Calculated properties

When an In atom (with a share of the trapped electrons; neighbours O at 2.13, 2.20, 2.29 and 2.32 Å; nearest metal Ga at 2.86 Å; 1.69 Å from the defect) at an O vacancy (charge 0; the missing O was bonded to 1 In and 2 Ga; nearest metals Ga at 1.4 Å, In at 1.7 Å, Ga at 2.6 Å, Ga at 3.5 Å and Ga at 3.5 Å) in amorphous indium-gallium oxide (1:5 In:Ga) is calculated with LAK on r2SCAN geometries (remark: such values missed their lab check, which had only other elements; a learned potential made the glass; includes a lasting rearrangement of the glass), the ¹¹⁵In quadrupole coupling C_Q (eQV_zz/h) is 376 MHz and the EFG asymmetry parameter η is 0.20. We ran RPBE//rev-vdW-DF2 on CH$_{3}$CH(CH$_{3}$)NCCH$_{3}$ on Co/Si-terminated CoSi$_{2}$(110) (remark: the same calculation in rev-vdW-DF2 missed its lab check) and found that its energy of formation from CH$_{4}$(g), NH$_{3}$(g) and H$_{2}$(g) is 4.97 eV.